Within DFT (PBEsol), ordered Al0.6In0.4P0.4Sb0.6 (Cm) is found to have a reciprocal of the direction-averaged inverse hole effective mass of 0.149 m_e.
Cu2ZnSiS3Te (Cc) was studied in DFT (r2SCAN), where its reciprocal of the direction-averaged inverse hole effective mass equals 0.369 m_e.